A surface Ir atom (bonded to 9 Ir, and to Mo of the adsorbate; 0.1 Å above the adsorbate-free surface's top heavy atom; one of 2 alike) beside the adsorbed product of the step MoO2Cl* → MoO2* + Cl* (earlier: MoO2Cl2 dissociates at its bond to Cl) on bare Ir(111) (coverage 0.98 per nm²) was studied in RPBE ΔSCF on r2SCAN+rVV10 geometries (remark: its lab check passed, but had no case like this; the product may have lower forms), where its Ir 4f7/2 BE (vs. E_F, one-point calibration to experiment) equals 60.52 eV and its XPS chemical shift of Ir 4f7/2 from the substrate component equals -0.29 eV.